Q: What does transition-state theory on rev-vdW-DF2//r2SCAN+rVV10 give for the reaction Si-H* + MoO2Cl2 → Si-Cl* + MoHO2Cl on Si(100)-(2×1), with one H on each dimer atom (1.18 nm² cell, gas at 10 Pa) (remark: this method missed its lab check on sticking probabilities; a lower, reacted state exists)?
A: The activation energy for reaction out of the adsorbed state from the Arrhenius equation at 250 °C is 0.91 eV, the log10 k_fwd (k_fwd in s⁻¹, adsorbed reactant) at 250 °C is 3.3, the log10 of the back-reaction rate constant in s⁻¹ at 250 °C is 7.8 and the log10 of the probability of reaction per gas-surface collision at 250 °C is -10.6.

Task: estimate the transition-state theory on r2SCAN+rVV10 result for the reaction HfCl4 → HfCl3* + Cl* at a full inhibitor layer of butanoic acid (bound by nPrCOOH → C4H7O2* + ½ H2; 6.1 per nm²), less one molecule per cell, on pristine Cu(111) (in-plane cell area 1.48 nm², pressure of the gas 10 Pa) (remark: not checked against measurements; from a constrained structure, not a true saddle; the inhibitors move aside, over an unknown barrier; the top may be a constrained point on the way into the layer; with estimated vibrations).
Answer: activation energy for reaction out of the adsorbed state from the Arrhenius equation at 250 °C 0.56 eV, log10 of the first-order pre-exponential factor for reaction of the adsorbed species in s⁻¹ at 250 °C 12.1, log10 k_fwd (k_fwd in s⁻¹, adsorbed reactant) at 250 °C 6.7, log10 of the back-reaction rate constant in s⁻¹ at 250 °C -9.1 and log10 of the probability of reaction per gas-surface collision at 250 °C -7.5

Task: estimate the transition-state theory on rev-vdW-DF2//r2SCAN+rVV10 result for the reaction [C2H5O]* + MoF6 → F* + [C2H5O]MoF5* at a full inhibitor layer of ethanol (bound by EtOH → C2H5O* + ½ H2; 6.7 per nm²), less one molecule per cell, on bare W(110) (1.48 nm² cell, gas at 10 Pa) (remark: not checked against measurements; each molecule is taken to wait as the bound ion; from a constrained structure, not a true saddle; other bonds change too; the adsorbed precursor is ionized, so this holds only at about one per cell; the reference layer relaxed to a lower form; the top is only an upper limit; the top may be a constrained point on the way into the layer; with estimated vibrations).
Answer: activation energy for reaction out of the adsorbed state from the Arrhenius equation at 400 °C 1.18 eV and log10 k_fwd (k_fwd in s⁻¹, adsorbed reactant) at 400 °C 3.5

Task: estimate the transition-state theory on r2SCAN+rVV10 result for the reaction HfCp2Me2 → C12H15Hf* + H* (by C-H scission; HfCp2Me2 = bis(cyclopentadienyl)dimethylhafnium) at a full inhibitor layer of bis(dimethylamino)dimethylsilane (bound by SiMe2(NMe2)2 → SiC6H17N2* + ½ H2; 1.9 per nm²) on pristine Ru(0001) (in-plane cell area 1.57 nm², pressure of the gas 10 Pa) (remark: not checked against measurements; an unconfirmed saddle; the inhibitors move aside, over an unknown barrier; with estimated vibrations).
Answer: activation energy for reaction out of the adsorbed state from the Arrhenius equation at 250 °C 1.04 eV, log10 of the first-order pre-exponential factor for reaction of the adsorbed species in s⁻¹ at 250 °C 10.6, log10 k_fwd (k_fwd in s⁻¹, adsorbed reactant) at 250 °C 0.6, log10 of the back-reaction rate constant in s⁻¹ at 250 °C 4.2 and log10 of the probability of reaction per gas-surface collision at 250 °C -11.7

Q: What does transition-state theory on r2SCAN+rVV10 give for the reaction Ru(acac)2(CO)2 → C12H13O6Ru* + H* (by C-H scission, with the H going to the surface's N; Ru(acac)2(CO)2 = bis(acetylacetonato)dicarbonylruthenium) at a full inhibitor layer of butanethiol (bound by BuSH → C4H9S* + ½ H2; 5.6 per nm²) on pristine (100) surface of TiN (in-plane cell area 1.78 nm², pressure of the gas 10 Pa) (remark: not checked against measurements; from a constrained structure, not a true saddle; the inhibitors move aside, over an unknown barrier; the reference layer relaxed to a lower form; with estimated vibrations)?
A: The activation energy for reaction out of the adsorbed state from the Arrhenius equation at 250 °C is 5.28 eV, the log10 of the first-order pre-exponential factor for reaction of the adsorbed species in s⁻¹ at 250 °C is 9.7, the log10 k_fwd (k_fwd in s⁻¹, adsorbed reactant) at 250 °C is -41.1 and the log10 of the probability of reaction per gas-surface collision at 250 °C is -56.4.

Q: What does transition-state theory on ωB97M-V//r2SCAN+rVV10 give for the reaction O-H* + GaCl3 → O-GaCl2* + HCl on OH-terminated amorphous HfO₂ (6.7 OH nm⁻²) (in-plane cell area 1.19 nm², pressure of the gas 10 Pa) (remark: r2SCAN+rVV10 missed its lab check on sticking probabilities; a lower path may exist; an upper limit; includes a surface proton's move; one patch of a glass that a learned potential made; the products lie above the transition state; the saddle covers only an earlier part of the step; with estimated vibrations)?
A: The activation energy for reaction out of the adsorbed state from the Arrhenius equation at 250 °C is 1.18 eV and the log10 k_fwd (k_fwd in s⁻¹, adsorbed reactant) at 250 °C is 0.9.

Task: estimate the transition-state theory on r2SCAN+rVV10 result for the reaction InCp → In* + C5H5* (InCp = (cyclopentadienyl)indium) at a full inhibitor layer of (dimethylamino)trimethylsilane (bound by SiMe3(NMe2) → SiC5H14N* + ½ H2; 2.0 per nm²), less one molecule per cell, on pristine Mo(110) (in-plane cell area 1.54 nm², pressure of the gas 10 Pa) (remark: not checked against measurements; with estimated vibrations).
Answer: activation energy for reaction out of the adsorbed state from the Arrhenius equation at 250 °C 0.42 eV, log10 of the first-order pre-exponential factor for reaction of the adsorbed species in s⁻¹ at 250 °C 13.1, log10 k_fwd (k_fwd in s⁻¹, adsorbed reactant) at 250 °C 9.1, log10 of the back-reaction rate constant in s⁻¹ at 250 °C 4.4 and log10 of the probability of reaction per gas-surface collision at 250 °C 0.0

Q: What does transition-state theory on HSE06-D3(BJ)//r2SCAN+rVV10 give for the reaction Ru(dmbd)(CO)2* + H2 → RuH(dmbd)(CO)2* + H* (with that H on an atom that held the fragment) on amorphous MoO3 with 4.1 OH per nm² (a model of molybdenum's native oxide), carrying the product of Ru(dmbd)(CO)3 → Ru(dmbd)(CO)2* + CO (in-plane cell area 1.46 nm², pressure of the gas 10 Pa) (remark: not checked against measurements; from a constrained structure, not a true saddle; its electronic state is in doubt; one patch of a glass that a learned potential made; the adsorbed and transition states count from slightly different forms of the surface; the precursor's own reaction is doubtful; the reference surface relaxed to a lower form; with estimated vibrations)?
A: The activation energy for reaction out of the adsorbed state from the Arrhenius equation at 250 °C is 0.83 eV and the log10 k_fwd (k_fwd in s⁻¹, adsorbed reactant) at 250 °C is 5.5.

Q: What does transition-state theory on ωB97M-V//r2SCAN+rVV10 give for the reaction N-H* + HfCl4 → N-HfCl3* + HCl at a full inhibitor layer of phenol (bound by phenol → C6H5O* + H*; 1.7 per nm²) on amorphous Si3N4 with 4.3 NH2 and 4.3 NH per nm² (1.16 nm² cell, gas at 10 Pa) (remark: not checked against measurements; its edge-sharing tetrahedra may be unusually reactive; one patch of a glass that a learned potential made; the slab has a lower form; with estimated vibrations)?
A: The activation energy for reaction out of the adsorbed state from the Arrhenius equation at 250 °C is 0.55 eV, the log10 k_fwd (k_fwd in s⁻¹, adsorbed reactant) at 250 °C is 7.8, the log10 of the back-reaction rate constant in s⁻¹ at 250 °C is 6.5, the activation energy from the local Arrhenius slope for gaseous product desorption at 250 °C is 0.93 eV, the decadic logarithm of the rate constant for release of the gaseous product from the surface in s⁻¹ at 250 °C is 6.8 and the log10 of the probability of reaction per gas-surface collision at 250 °C is 0.0.

Q: What does transition-state theory on rev-vdW-DF2//r2SCAN+rVV10 give for the reaction Ru(tmm)(CO)3 → Ru(tmm)(CO)2* + CO (Ru(tmm)(CO)3 = tricarbonyl(trimethylenemethane)ruthenium) at a full inhibitor layer of (dimethylamino)trimethylsilane (bound by SiMe3(NMe2) → SiC4H12N* + CH3*; 0.9 per nm²) on bare amorphous Al2O3 (1.11 nm² cell, gas at 10 Pa) (remark: not checked against measurements; an unconfirmed saddle; one patch of a glass that a learned potential made; with estimated vibrations)?
A: The activation energy for reaction out of the adsorbed state from the Arrhenius equation at 250 °C is 1.60 eV, the log10 k_fwd (k_fwd in s⁻¹, adsorbed reactant) at 250 °C is -2.5, the log10 of the back-reaction rate constant in s⁻¹ at 250 °C is 11.1 and the log10 of the probability of reaction per gas-surface collision at 250 °C is -13.5.

Task: estimate the transition-state theory on r2SCAN+rVV10 result for the reaction O-H* + Si(NCO)4 → O-Si(NCO)3* + HNCO at a full inhibitor layer of (dimethylamino)trimethylsilane (bound by SiMe3(NMe2) + H* → SiC3H9* + C2H7N; 2.8 per nm²), less one molecule per cell, on OH-terminated amorphous SiO₂ (4.1 OH nm⁻²) (in-plane cell area 1.45 nm², pressure of the gas 10 Pa) (remark: not checked against measurements; one patch of a glass that a learned potential made; the slab has a lower form; with estimated vibrations).
Answer: activation energy for reaction out of the adsorbed state from the Arrhenius equation at 250 °C 1.52 eV, log10 of the first-order pre-exponential factor for reaction of the adsorbed species in s⁻¹ at 250 °C 11.1, log10 k_fwd (k_fwd in s⁻¹, adsorbed reactant) at 250 °C -3.5, log10 of the back-reaction rate constant in s⁻¹ at 250 °C -2.1 and log10 of the probability of reaction per gas-surface collision at 250 °C -13.5

Task: estimate the transition-state theory on rev-vdW-DF2//r2SCAN+rVV10 result for the reaction HfCl4 → HfCl3* + Cl* at a full inhibitor layer of aniline (bound by aniline → C6H6N* + H*; 3.6 per nm²), less one molecule per cell, on clean CoSi₂(111) surface with Si-Co-Si trilayer termination (in-plane cell area 1.10 nm², pressure of the gas 10 Pa) (remark: not checked against measurements; an unconfirmed saddle; with estimated vibrations).
Answer: activation energy for reaction out of the adsorbed state from the Arrhenius equation at 250 °C 0.21 eV, log10 k_fwd (k_fwd in s⁻¹, adsorbed reactant) at 250 °C 11.1, log10 of the back-reaction rate constant in s⁻¹ at 250 °C 10.8 and log10 of the forward turnover frequency in s⁻¹ at 250 °C, neglecting the reverse reaction 4.1

Task: estimate the transition-state theory on rev-vdW-DF2//r2SCAN+rVV10 result for the reaction Mo(NtBu)2(NMe2)* + H2 → MoH(NtBu)2* + HNMe2 (with further changes of bonds) on amorphous TiO2 with 4.1 OH per nm², carrying the product of O-H* + Mo(NtBu)2(NMe2)2 → O-Mo(NtBu)2(NMe2)* + HNMe2 (1.46 nm² cell, gas at 10 Pa) (remark: not checked against measurements; one patch of a glass that a learned potential made; other bonds change too; the precursor's own reaction is doubtful).
Answer: activation energy for reaction out of the adsorbed state from the Arrhenius equation at 250 °C 0.51 eV, log10 k_fwd (k_fwd in s⁻¹, adsorbed reactant) at 250 °C 6.3, log10 of the back-reaction rate constant in s⁻¹ at 250 °C 4.4, activation energy from the local Arrhenius slope for gaseous product desorption at 250 °C 0.80 eV, decadic logarithm of the rate constant for release of the gaseous product from the surface in s⁻¹ at 250 °C 9.6 and log10 of the probability of reaction per gas-surface collision at 250 °C -7.9